Al-substituted GaAs (F-43m, 3.12% Al occupancy on the Ga site, 6.9×10²⁰ cm⁻³), periodic dopants in the neutral charge state, lattice vectors of the r2SCAN-relaxed undoped host by r2SCAN (remark: not checked against measurements) → theoretical lattice-strain contribution to the doping-induced band gap change -0.001 eV
c-Si (Fd-3m) containing 1.5×10²¹ V atoms per cm³ on lattice sites (3.12 at.%), periodic dopants in the neutral charge state, lattice vectors of the r2SCAN-relaxed undoped host by r2SCAN (remark: not checked against measurements) → theoretical lattice-strain contribution to the doping-induced band gap change 0.018 eV